Computed values

Calculations on ZnMoO4 [P-1] with DFT (r2SCAN) yield an electron effective mass at 10° from the a axis of 3.4 m₀, a m$_{e}$* at 28° from the ab-plane normal of 4.8 m₀ and an electron effective mass at 28° from the b axis of 16 m₀.

Calculations on cubic MoMnCo$_{2}$ [Fm-3m, cubic] with DFT (r2SCAN) yield a saturation magnetic polarisation J$_{s}$ of 1.55 T and a spin polarisation at the Fermi level of 28 %.